At the optB88-vdW on rev-vdW-DF2 geometries level, an ordered monolayer of the alcohol C10H5F17O (R-OH → RO* + ½ H2, R = 1H,1H,2H,2H-perfluorodecyl) on clean Au(111) (2.29 molecules per nm², 1 per cell) (remark: not checked against measurements; noisy by about 0.05 eV; without the herringbone reconstruction) shows a work function of the bare surface of 5.50 eV. According to r²SCAN, Pd diffusing by the vacancy mechanism in rhenium in P6₃/mmc (on Re's site, paired with a vacancy of Re) (remark: not checked against measurements) has a migration barrier within the (001) plane of 1.88 eV, an upper bound on the 3D migration barrier of 1.97 eV, an energy of the highest solute–vacancy exchange transition state above the lowest-energy solute–vacancy pair of 1.88 eV and an Eb(solute–vacancy), with Eb > 0 for attraction of 0.09 eV. At the RPBE//r2SCAN+rVV10 level, the reaction O-InMe2* + MeNH2 → O-InMe(NHMe)* + CH4 (co-reactant's ligand exchange; following O-H* + InMe3 → O-InMe2* + CH4; the grafted In is bonded to one O and one OH of the surface) on α-cristobalite SiO₂(101) at a hydroxyl coverage of 4.9 nm⁻² (one OH per silanol Si) (1.63 nm² cell) (remark: not checked against measurements; includes a rearrangement of the surface) shows a ΔE_ads of the pre-reaction complex (negative when bound) of -0.61 eV. At the HSE06 on r2SCAN geometries level, an O atom (bonded to 3 In and 1 Zn at 2.04 to 2.36 Å) in amorphous oxide with a metal composition of In:Ga:Zn = 5:1:6 (defect-free, quenched sample 7) (remark: such values missed their lab check; a learned potential made the glass; the sign means little, as η is near 1) shows a ¹⁷O NMR quadrupolar coupling parameter C_Q of -2.83 MHz. At the harmonic transition-state theory on r2SCAN+rVV10//rev-vdW-DF2 level, Si₂H₆* → 2 SiH₃* on Si-terminated NbSi₂(101̄2) with 9.1 nm⁻² of preadsorbed Cl (1.53 nm² cell) (remark: the same calculation in rev-vdW-DF2 missed its lab check on clean surfaces' barriers; the surface itself rearranges; the layer rearranges into a lower form than its reference; an adsorbed state may be short-lived; it may split as it lands; the layer has a lower arrangement that the search missed; counts from the reactant's rearranged layer; the top may be too high, as its layer is in a higher form than the reactant's; the search may have missed a lower arrangement of the layer; may include a further rebuilding of the surface; getting through the layer probably has a higher barrier; only an estimate, as no saddle converged) shows a 200 °C forward rate constant, log10(k/s⁻¹) of -8.0, a 300 °C forward rate constant, log10(k/s⁻¹) of -5.0 and a 400 °C forward rate constant, log10(k/s⁻¹) of -2.8. At the r²SCAN level, the Ar interstitial in MgZn₃Se₄ in P4̄3m (an ordered alloy) (remark: the guest may have taken a host atom's site) shows an Ar–Zn nearest-neighbour bond length for charge +2 of 2.81 Å. At the r2SCAN+rVV10//rev-vdW-DF2 level, Si₂H₆* → SiH₃SiH₂* + H* on Ir(211) with 1.6 hfac ligands per nm² preadsorbed (1.82 nm² cell, hfac: hexafluoroacetylacetonate) (remark: not checked against measurements; it may split as it lands; a bond is so stretched that an adsorbate may be little more than its pieces) shows a ΔE_rxn (species adsorbed separately) of -3.01 eV. According to DD-PBE0 on HSE06 geometries, vanadium replacing Hf in monoclinic hafnium oxide in P2₁/c (charge -2, spin 3/2, about C1 symmetry, nucleus: O with 2 Hf at 1.98 to 2.06 Å and 1 V at 2.15 Å, 2.15 Å from the atom with the most spin) has a ¹⁷O hyperfine coupling (Axx + Ayy + Azz)/3 of 2.83 MHz, a ¹⁷O dipolar hyperfine coupling T (A∥ = a_iso + 2T) of -0.24 MHz, a ¹⁷O CQ of -0.80 MHz and a N↑ − N↓ in the atom's Voronoi cell of 0.033 electrons. At the TASK level, an In vacancy near the interface of HfO2 on In-terminated InAs(001) (0.2 Å into the InAs from interface 2, the lower cation-terminated (001) face of InAs against HfO2, at a site bonded to 2 As + 3 O) (remark: one site in one model; shallow levels aren't counted; includes a wider rearrangement of the stack; the defect moves or rebonds away from this site) shows a lowest-energy charge state with the Fermi level at the InAs valence band edge of 1 e and an equilibrium charge state with EF at the conduction band edge of InAs of -1 e. At the LDA on r2SCAN+rVV10 geometries level, the TiN/o-ZrO₂/TiN stack in short circuit ((001)-oriented Pca2_1 film, Ti-terminated (111) electrodes) (8 cation planes thick, rock-salt TiN strained to fit the film, abrupt single-domain model, polarization counted from cubic fluorite, with 1/2 F added for each outermost cation at its top interface, polarized toward the top interface) (remark: the same calculation in HSE06 missed its lab check) shows an electron Schottky barrier height with polarization pointing away from the interface of 0.70 eV, an electron Schottky barrier height with polarization pointing toward the interface of 0.69 eV, a p-type SBH (polarization away from the interface) of 3.13 eV and a hole barrier height for polarization directed toward the interface of 3.14 eV. According to r2SCAN with half a core hole, an O atom (neighbours Ga at 1.81 Å (which has 4 O), Ga at 1.84 Å (4 O), Zn at 2.16 Å (4 O)) in amorphous Ga-Zn oxide (Ga:Zn = 1:1) (defect-free, quenched sample 1, 1 eV broadening, energy scale calibrated to ZnO's measured peak) (remark: not checked against measurements; a learned potential made the glass) has a σ_peak (O K-edge absorption, 1st of 2 peaks) of 1.29 Mb and a cross section at the 2nd of 2 maxima in the O K-edge NEXAFS of 0.47 Mb. At the LDA level, wurtzite-phase GaN in which arsenic occupies 4.17% of the anion positions (stress-free, Ga48N46As2 cell, lowest unconstrained path found for polarization reversal in 48 formula units) (remark: not checked against measurements) shows a switching barrier Eb of 116.7 meV per formula unit. At the RPBE//rev-vdW-DF2 level, the reaction Ru(CH2CHCHCH2)(PhEt)* + O* → Ru(PhEt)* + CH2CHCHCH2O* on Ru(0001) precovered with 7.5 O per nm² (1.59 nm² cell, PhEt: ethylbenzene) (remark: the barrier may be far too high, as the path may not begin at the reactant's lowest pose; the clean surface was searched harder than the layer; only an estimate, as no saddle converged; the clean surface's cell may differ in width; the clean surface's value is doubtful; it binds differently on the clean surface) shows a ΔΔE_TS (covered − clean, each vs. gas phase) of 1.34 eV. At the HSE06 on r2SCAN geometries level, a Zn atom (bonded to 4 O; 2.66 Å from the defect) at an O vacancy holding two H (charge 0; as two H on metals; the missing O was bonded to 1 In and 3 Zn; nearest metals Zn at 1.9 Å, Zn at 2.0 Å, In at 2.1 Å, Zn at 2.7 Å and Zn at 2.9 Å) in In-Zn-O in the amorphous phase (In:Zn at. ratio 1:2) (remark: such values missed their lab check; a learned potential made the glass; the sign means little, as η is near 1) shows an electric quadrupole interaction constant C_Q(⁶⁷Zn) of -34.6 MHz. According to rev-vdW-DF2, the reaction RhCl(CO)2* → RhCl(CO)* + CO* on Si-terminated MnP-type RhSi(011) (axes b < a < c) precovered with 12.6 H per nm² (1.58 nm² cell) (remark: the barrier may be too high, as the path starts above the reactants' lowest state; the saddle has no imaginary mode on a rigid slab; the layer rearranges into a higher form than its reference, and a lower one may exist) has a breaking Rh-C bond distance at the TS of 2.82 Å, a q_Bader(ads) at the TS of -1.19 e and a ZPE correction to the forward barrier of -0.02 eV. At the r2SCAN+rVV10 level, the etch step *Zn + *OH + HF(g) + H2O(g) → *Zn-F + H2O(g) + H2O(g) (HF turning OH into H2O, with H2O as the proton's relay) on hydroxylated wurtzite ZnO(0001) (5.6 nm⁻² bridging OH) (1.08 nm² cell) (remark: other bonds change too; the polar slab has an unscreened field; the saddle covers only a later part of the step) shows a calculated transition-state bandgap of the thin slab with surface states of 1.59 eV. According to RPBE//rev-vdW-DF2, HCOOH* → CHOH* + O* on Mo(321) precovered with 2.7 CH₂CHCH₂/nm² (1.11 nm² cell) (remark: any barrier to entering the layer is left out) has a transition-state energy referenced to the vapor-phase reactant of -0.17 eV. According to LAK on r2SCAN geometries, an O atom (bonded to 3 Ga; 2.94 Å from the defect) at an O vacancy holding one H (charge +1; as H on metal; the missing O was bonded to 3 Ga; nearest metals Ga at 1.7 Å, Ga at 1.9 Å, Ga at 2.4 Å, Ga at 3.6 Å and Ga at 3.8 Å) in amorphous oxide with a metal composition of In:Ga:Zn = 1:4:1 (remark: such values missed their lab check; a learned potential made the glass) has a ¹⁷O NMR quadrupolar coupling parameter C_Q of 3.84 MHz. At the HSE06-D3(BJ) on r2SCAN+rVV10 geometries level, 4-layer GaSe with AbbA BccB CaaC BccB stacking (sites lettered from the bottom, anions in capitals) (remark: not checked against measurements) shows a change in electrostatic potential from the bottom vacuum to the top vacuum of -15.5 mV and a 2D polarization Pz (+z upward, normal to the layers) of -0.137 pC/m. At the RPBE on rescaled rev-vdW-DF2 geometries level, ferromagnetic Co(0001) with one Co atom at a depth of 4.0 Å replaced by Ta (remark: the same calculation in rev-vdW-DF2 missed its lab check on pure metals) shows a reaction energy for substituting Ta for Co, consuming solid Ta and forming ferromagnetic solid Co of 0.09 eV. According to r2SCAN-D4//ωB97X-D3(BJ), the gas-phase protolysis MnCp2 + HCl → MnCpCl + CpH (remark: the same calculation in ωB97M-V missed its lab check on transition metals' reaction enthalpies; a ground state's spin is unsure) has an enthalpy change of the reaction at 298 K of -54.5 kJ mol⁻¹. At the level of a mean-field microkinetic model on optB88-vdW//rev-vdW-DF2 (worse than guessing on published processes), thermal ALD of CoSi2 on Si-terminated CoSi2(111) from Co(iPr-dad)2, then SiH2Cl2 (doses: 10 Pa for 2 s then 100 Pa for 10 s, with 5 s purges, iPr-dad: 1,4-diisopropyl-1,4-diazabutadiene) (remark: this model missed its lab check; growth from the precursor alone may be false; the model has no sink for the precursor's carbon, so any that stays limits growth; some by-products' volatility is assumed; no growth of CoSi2, with solid Si3N4 favoured; that may be false, as this functional puts deposition too far uphill) shows a net Co gain per ALD cycle at a substrate temperature of 200 °C of 0.00 atoms/nm² and a net Si gain per ALD cycle at a substrate temperature of 200 °C of 0.00 atoms/nm². At the PBEsol level, the band of the bend of OH bonded to Ge (one mode per cell) at the reacting site after the step H2O(g) → OH* + H* (at neighbouring atoms of two dimers in one row (bare Ge and bare Ge)) on clean Si(001)-2×1 (2.4 nm² cell) (remark: the product may have lower forms) shows a harmonic frequency ω of 883 1/cm. At the r2SCAN+rVV10 level, an antiparallel bilayer of CdI2-type ZnCl2 on PtS2 midway between AbC AcB and AbC BaC stacking (sites lettered from the bottom, anions in capitals, strained to a common lattice) (remark: not checked against measurements) shows an energy difference relative to the AbC AcB stacking configuration of 11.88 meV per unit cell, a vertical distance between the nearest atomic planes of adjacent layers of 3.204 Å and a change in electrostatic potential from the bottom vacuum to the top vacuum of 130.7 mV.